DFT results

## PrAu2Al2 intermetallic in P4/nmm, -1.5% biaxial strain in the (110) plane
SevenNet-l3i5 (machine-learned potential) results
atomic volume: 20.7 Å³ per atom

## magnesium niobium oxide (MgNbO3) in Pm-3m
PBEsol results
atomic volume: 12.3 Å³ per atom